Calculated properties

With HSE06, we obtain for W6Si3C2N (P2) a ΔH_f of 0.11 eV atom⁻¹. Calculations on the Pt5AgZn6 (010) surface (Cmmm) (6.0-Å-thick slab) with vdW-DF2 (remark: doubtful: it includes the strain energy of another functional's geometry) yield a surface energy γ of 0.71 J/m^2.